Computed values

We ran ωB97M-V//ωB97X-D3(BJ) on the gas-phase dissociative ionization e⁻ + HfCl3(hmds) → HfCl3⁺ + hmds + 2 e⁻ (hmds: bis(trimethylsilyl)amido) (remark: not checked against measurements) and found that its thermodynamic threshold (T = 0 K) is 12.84 eV.
When a surface Ge atom (bonded to 3 Ge, and to Cl of the adsorbate; 1.7 Å below the adsorbate-free surface's top heavy atom) beside reacted Cl2 (split into Cl (on Ge) and Cl (with no bond to the surface)) on Ge(100)-2×1 surface saturated with H–Ge–Ge–OH dimers, all oriented the same way within a row (at a coverage of 0.78/nm²) is calculated with PBEsol ΔSCF on r²SCAN+rVV10 geometries (remark: a 3p hole stands in for the 3d one; other products may be lower), the BE(Ge 3d5/2) relative to E$_{vac}$ of the surface prior to adsorption (single-line experimental calibration) is 34.34 eV and the XPS chemical shift of Ge 3d5/2 from the substrate component is 0.47 eV.
When a Cl atom (bonded to 3 Mo of the surface; one of 2 alike) of reacted TaCl5 (split into Cl3Ta (on Mo) and 2 × Cl (on Mo)) on bare Mo(110) (coverage 0.89 per nm²) is calculated with RPBE ΔSCF on r²SCAN+rVV10 geometries (remark: not checked against measurements; other products may be lower), the ΔE$_{B}$(Cl 2p3/2) + Φ(adsorbate-free surface), relative to the average over 5 Cl bonded to Ta in gaseous TaCl$_{5}$ is -1.95 eV.
We ran r²SCAN+rVV10//rev-vdW-DF2 on the reaction cyclo[C(CH$_{3}$)(SiCl$_{3}$)CHCHCHCH]* → cyclo[C(CH$_{3}$)(SiCl$_{2}$)CHCHCHCH]* + Cl* on Si-terminated ZrSi$_{2}$(021) (axes c < a < b) (remark: the same calculation in rev-vdW-DF2 missed its lab check) and found that its activation energy (E$_{a}$) relative to the adsorbed reactant state is 1.40 eV and its apparent activation barrier, referenced to the gas-phase reactant is 0.15 eV.
We ran rev-vdW-DF2//r²SCAN+rVV10 on the etch step (*Ge)2(*GeH)Si(OH) + H2O(g) + H2O(g) → (*Ge)(*GeH)Si(OH)2 + *GeH + H2O(g) (H2O breaking the Si-Ge back bond, with a second H2O as the proton's relay) on Si0.5Ge0.5(100), with OH on each dimer's Si and H on its Ge, on alternate sides of the row (at the Si that starts bonded to O at 1.66, Ge at 2.39, Ge at 2.39 and Ge at 2.46 Å, whose 2.39 Å bond breaks, 1.22 nm² cell) (remark: r2SCAN+rVV10 missed its lab check on barriers; one random arrangement of the alloy) and found that its activation energy from the adsorbed state is 1.51 eV, its ΔE‡ measured from the separated reactants is 0.24 eV and its reverse barrier from the adsorbed products is 1.06 eV.
We ran r²SCAN on r²SCAN+rVV10 geometries on a C atom (bonded to 2 H, C and Al, and to Hf of the surface) of intact adsorbed AlEt3 on HfO$_{2}$(001) (monoclinic, clean surface) (at a coverage of 0.95/nm²) (remark: the surface is metastable, as it has a lower form; at best metastable, as a reacted form is lower) and found that its Bader atomic charge q(C) in the electronic ground state is -0.73 e, its QTAIM charge of C in the presence of the core hole, including the hole's charge is -1.37 e and its gain in QTAIM electron population of the adsorbate due to the core hole (exaggerates the charge transfer) is 0.21.
We ran RPBE ΔSCF on r²SCAN+rVV10 geometries on an N atom (bonded to H, C and Si; one of 2 alike) of intact adsorbed SiH2(NHtBu)2 on Ru(0001), with a full layer of H in fcc hollows (coverage 0.63 per nm²) (remark: not checked against measurements; at best metastable, as a reacted form is lower) and found that its core-level N 1s binding-energy shift (relative to N bonded to H, C and Si in gaseous SiH2(NHtBu)2, after adding the adsorbate-free surface's work function) is -0.81 eV.
We ran r²SCAN with HSE06 band edges on Re on Hf's site in HfZrO4 (space group Cmmm) and found that its highest stable charge q is 3 e.